DFT results

formula & space group & case & functional & lowest ω$_{opt}$(Γ) (< 0 if imaginary) [cm^-1] \\
\hline
CoAl2O4 & Fd-3m & - & PBEsol & 188.7 \\
ZnGeN2 & R3m & -1.6% biaxial strain in the (0001) plane & PET-OMAD-S (machine-learned potential) & 110.8 \\